compound & space group & system & theory & remark & result \\
\hline
the bcc Mo(001) / 6.7 C atoms per nm² / bcc Mo(001) junction & - & listed from the bottom up, close-packed rows parallel & LAK + Landauer transport & the same calculation in r2SCAN missed its lab check on sharp joins of pure metals; an idealized interface & specific resistance 1.01 fΩ m²; mean electron reflection probability 54.9 %; Landauer conductance per area 0.5447 ×10¹⁵ S/m² \\
diamond cubic Si & Fd-3m & Au on Si's site next to B on Si's site, in its lowest form at each charge & HSE06 & the spin is unsure & transition level above the valence band top at a hydrostatic volume change of -1.5% (+1/0) 0.214 eV; transition level above the valence band top at a hydrostatic volume change of +1.5% (+1/0) 0.236 eV; transition level above the valence band top at -1% strain under uniaxial stress along [110] in the most favourable orientation (+1/0) 0.100 eV; transition level above the valence band top at +1% strain under uniaxial stress along [110] in the most favourable orientation (+1/0) 0.174 eV \\
[In(C$_2$H$_8$N$_2$)$_2$(H$_2$O)$_2$]3+ + C$_2$H$_8$N$_2$ = [In(C$_2$H$_8$N$_2$)$_3$]3+ + 2 H$_2$O (aqueous) & - & ligand, in any protonation state: ethylenediamine & r²SCAN-D4/SMD//B3LYP-D4 with no outer waters & the same calculation in ωB97M-V/SMD missed its lab check; the method's mean absolute error on like measurements is 10.1 log units & log10 of the binding constant at 25 °C 12.5 \\
amorphous In-Ga oxide (In:Ga = 2:1) & - & O atom (bonded to 2 In and 1 Ga; 3.71 Å from the defect) at interstitial H (charge -1; as H on metal; nearest metals In at 1.9 Å, In at 1.9 Å, Ga at 2.3 Å, In at 3.2 Å and Ga at 3.3 Å) & r2SCAN & not checked against measurements; a learned potential made the glass; usually not the lowest form at this charge; without the cell's charged background, about 0.2 eV higher per unit of positive charge; with the core hole its sign may differ & initial-state O 1s binding-energy shift (relative to its element's mean in the defect-free film) -0.56 eV; initial-state O 1s binding-energy shift (relative to the same atom without the defect) 0.13 eV \\
additional antimony atom in the amorphous Ta$_{50}$Si$_{20}$N$_{30}$ matrix & - & seeded in the largest open-volume sites and relaxed, site-averaged & PBEsol on r²SCAN geometries & the same calculation in r2SCAN missed its lab check; a learned potential made the glass; an estimate, as the glass settled further at some sites; other atoms move most in some hops; single hops understate the barrier to diffusion & solution energy at the easiest hop's saddle (against bulk Sb) 3.42 eV \\
cubic BAs & - & interstitial H atom (H$_\text{i}$), overall spin moment 0 μB when the defect charge is +1, 1 μB when it is 0 & r²SCAN + one-dimensional multiphonon theory with HSE06 coupling & other routes probably dominate; such values missed their lab check badly, and real capture can be far faster & direct multiphonon capture cross-section at 300 K (hole capture at charge 0) 1.6e-15 cm² \\
a-InGaZnO (In:Ga:Zn = 1:1:4) & - & O atom (bonded to 1 In and 3 Zn; 2.95 Å from the defect) at an O vacancy holding one H (charge -1; as H on metal; the missing O was bonded to 1 In and 3 Zn; nearest metals Zn at 1.7 Å, Zn at 1.9 Å, Zn at 2.0 Å, In at 2.4 Å and Zn at 3.6 Å) & LAK on r²SCAN geometries & such values missed their lab check; a learned potential made the glass; it may ionize in a larger cell; metals trap two of the electrons, and in HSE06 such forms are almost never as stable as charge +1; includes a lasting rearrangement of the glass; the sign means little, as η is near 1 & quadrupole coupling C_Q of ¹⁷O -1.69 MHz \\
bare α-quartz SiO$_2$(0001) reconstructed into surface Si–O–Si bridges & - & etch step (*O)3SiF + HF(g) + NH3(g) → (*O)2SiF2 + *OH + NH3(g) (HF breaking the Si-O back bond, with NH3 as the proton's relay; once the site has reacted with 1 HF), supercell cross-section 1.44 nm² & transition-state theory on r²SCAN+rVV10 & this method missed its lab check on barriers; the products lie above the transition state & log10 of the rate constant of crossing the barrier in s⁻¹ (from the adsorbed state, 25 °C) 8.3; log10 of the rate constant of crossing the barrier in s⁻¹ (from the adsorbed state, 250 °C) 9.5; log10 of the rate constant of crossing the barrier in s⁻¹ (from the adsorbed state, 600 °C) 10.1 \\
gaseous SnH(NH2)3 & - & name: triamidohydridotin & binary-encounter-Bethe (BEB) theory on Hartree-Fock orbitals with an ωB97M-V threshold & this method missed its lab check & peak total electron-impact ionization cross section 11.7 Å² \\
hydroxylated monoclinic HfO2(001), with 7.6 bridging OH per nm², then modified (OH replaced by F: 0.9 per nm²) & - & recoil ejection of Hf from the surface, kick along the outward normal to the Hf atom, which has 5 Hf-O and 1 Hf-F bonds to the surface and lies 1.75 Å below the highest atom, 1.06 nm² cell at 0 K, one trajectory after a recoil of 17.22 eV, the departing fragment being the kicked atoms with any ligands that hung on them, less any that have broken away & r²SCAN molecular dynamics & may be off, as the trajectory didn't conserve energy well & force pulling the departing fragment back (at 13.3 fs) 7.14 eV/Å; force pulling the departing fragment back (at 25.3 fs) 5.80 eV/Å; force pulling the departing fragment back (at 40.3 fs) 4.88 eV/Å; force pulling the departing fragment back (at 58.3 fs) 3.20 eV/Å; force pulling the departing fragment back (at 77.8 fs) 5.61 eV/Å; force pulling the departing fragment back (at 103.3 fs) -0.51 eV/Å \\
amorphous In-Ga oxide (In:Ga = 1:2) & - & Ga atom (bonded to 4 O; 3.99 Å from the defect) at an O vacancy holding one H (charge -1; as H on metal; the missing O was bonded to 1 In and 3 Ga; nearest metals Ga at 1.7 Å, Ga at 1.9 Å, Ga at 2.2 Å, In at 2.5 Å and Ga at 3.4 Å) & r2SCAN & not checked against measurements; a learned potential made the glass; it may ionize in a larger cell; metals trap two of the electrons, and in HSE06 such forms are almost never as stable as charge +1; without the cell's charged background, about 0.2 eV higher per unit of positive charge; with the core hole its sign may differ & initial-state Ga 1s binding-energy shift (relative to its element's mean in the defect-free film) 0.16 eV; initial-state Ga 1s binding-energy shift (relative to the same atom without the defect) -0.01 eV \\
(0001) slab of GaN in the wurtzite structure between the RuO$_2$ faces of shorted SrRuO$_3$(001) electrodes & - & 8 cation planes thick, cubic perovskite SrRuO3 strained to fit the film, single domain, at the interface that the polarization points toward & r²SCAN+rVV10 & not checked against measurements; an electrode reconstructed; an interface reacted & areal density of contacts from the film's Ga to the electrode's O 10.1 per nm²; shortest length of contacts from the film's Ga to the electrode's O 1.87 Å; mean length of contacts from the film's Ga to the electrode's O 1.90 Å; areal density of contacts from the film's Ga to the electrode's Ru 13.9 per nm²; shortest length of contacts from the film's Ga to the electrode's Ru 2.42 Å; mean length of contacts from the film's Ga to the electrode's Ru 2.79 Å \\
amorphous oxide of In and Zn in the atomic ratio 5:1 & - & O atom (bonded to 2 In and 2 Zn at 2.05 to 2.18 Å), quenched sample no. 6, free of defects & r²SCAN with semicore states & such values missed their lab check; a learned potential made the glass & quadrupole coupling C_Q of ¹⁷O -1.72 MHz \\
cubic Y$_2$O$_3$ & Ia-3 & Ge-Ge pair (GeY–GeY), charge +1, spin 1/2, on the Y site with 6 O at a mean 2.28 Å and the Y site with 6 O at a mean 2.28 Å, about C1 symmetry, nucleus: Ge with 3 O at 1.82 to 1.89 Å, part of the defect and with the most spin & r²SCAN on HSE06 geometries & this charge is never the stable one; the isotropic part lacks core polarization & isotropic ⁷³Ge hyperfine coupling a -773 MHz; axial ⁷³Ge hyperfine coupling b (A∥ = a + 2b) -16.3 MHz \\
gaseous SiCl3(StBu) & - & name: (tert-butanethiolato)trichlorosilane & G0W0@ωB97X-D3(BJ)//ωB97X-D3(BJ) & - & binding energy of occupied level 13 (counted from the highest, with levels of like energy grouped) 15.7 eV; binding energy of occupied level 14 (counted from the highest, with levels of like energy grouped) 16.0 eV; binding energy of occupied level 15 (counted from the highest, with levels of like energy grouped) 17.3 eV; binding energy of occupied level 16 (counted from the highest, with levels of like energy grouped) 18.7 eV \\
lone niobium adatom on suspended monolayer 1H-MoSe$_2$ with one oxygen dopant replacing an Se atom of the upper face & - & - & r²SCAN+rVV10 & this method missed its lab check; the highest hop lies on one face, not in the crossing & energy relative to the free atom (at the transition state for passing through) -1.81 eV; energy relative to bulk Nb (at the transition state for passing through) 4.95 eV; energy relative to an adatom on the pristine sheet (at the transition state for passing through) 0.38 eV \\
bare Pd(111) & - & Cl atom (in Cl3Si; bonded to Si; one of 2 alike) of reacted SiHCl3 (split into Cl3Si (on Pd) and H (on Pd)), coverage 0.95 per nm² & r²SCAN ΔSCF on r²SCAN+rVV10 geometries & not checked against measurements; other products may be lower & core-level Cl 2p3/2 binding-energy shift (relative to Cl bonded to Si in gaseous SiHCl3, after adding the adsorbate-free surface's work function) -3.06 eV; initial-state part of the Cl 2p3/2 shift (relative to Cl bonded to Si in gaseous SiHCl3, after adding the adsorbate-free surface's work function) -0.33 eV; final-state (screening) part of the Cl 2p3/2 shift (relative to Cl bonded to Si in gaseous SiHCl3, after adding the adsorbate-free surface's work function) -2.73 eV \\
gas-phase dissociative ionization e⁻ + HfH(NMe2)2 → HfH(NMe2)⁺ + NMe2 + 2 e⁻ & - & - & CCSD(T)//ωB97X-D3(BJ) & not checked against measurements & thermochemical threshold energy at 0 K 10.39 eV \\
gaseous ScCl3(SMe2) & - & name: trichloro(dimethyl sulfide)scandium & binary-encounter-Bethe (BEB) theory on G0W0 levels//ωB97X-D3(BJ) & not checked against measurements & total electron-impact ionization cross section at 100 eV 22.6 Å²; total electron-impact ionization cross section at 200 eV 17.5 Å²; total electron-impact ionization cross section at 500 eV 10.0 Å²; total electron-impact ionization cross section at 1000 eV 6.02 Å² \\
the reaction Ir(C2H4)2(Cp)* → Ir(C2H4)(Cp)* + C2H4* on Ir(211) precovered with 7.7 NH per nm² & - & 1.82 nm² cell & rev-vdW-DF2 & the barrier may be too high, as the path starts above the reactants' lowest state; DFT didn't follow the whole path & Ir-C distance in the transition state (breaking bond) 2.15 Å; magnitude of the transition state's imaginary frequency (rigid slab) 149 cm-1; net Bader charge on the adsorbate in the transition state -0.31 e; zero-point correction to the forward barrier -0.02 eV \\
Si0.5Ge0.5(100), with OH on each dimer's Si and H on its Ge, on alternate sides of the row & - & O atom (bonded to Ru, and to Si of the surface; one of 2 alike) of intact adsorbed RuO4, coverage 0.82 per nm² & r²SCAN on r²SCAN+rVV10 geometries & one random arrangement of the alloy; at best metastable, as a reacted form is lower; a bond of the surface opens; less sure, as electrons probably drifted into a level that the hole pulls down & Bader charge of O (with the core hole, counting its charge) -0.76 e; adsorbate's gain of Bader electrons with the core hole (which overstates the charge transfer) 0.38 \\
the reaction SiH2F2* → SiHF2* + H* on Rh(100) & - & - & harmonic transition-state theory on RPBE//rev-vdW-DF2 & it probably has a faster way to split; no saddle was found on the path; a reactant or product has no intact minimum & log10 of the backward rate constant in s⁻¹ (300 °C, per site at unit coverages) 4.0 \\
a 5-atom Re cluster on Co(0001) & - & lowest form found, unreacted with the surface & r²SCAN+rVV10 & this method missed its lab check & binding energy per atom against isolated adatoms (positive if bound) 1.64 eV; energy per atom relative to the bulk metal 2.00 eV; binding energy per atom against free atoms (positive if bound) 5.96 eV; energy to split into adsorbed clusters of 3 and 2 atoms 2.74 eV \\
gas-phase abstraction reaction of F atoms with Ga(CH$_3$)$_3$ to give Ga(CH$_2$)(CH$_3$)$_2$ and HF & - & - & r²SCAN-D4//ωB97X-D3(BJ) & the same calculation in ωB97M-V missed its lab check on activation energies; the saddle lies below the separated products & activation enthalpy at 298 K (from separated reactants, doublet path) -186.0 kJ/mol \\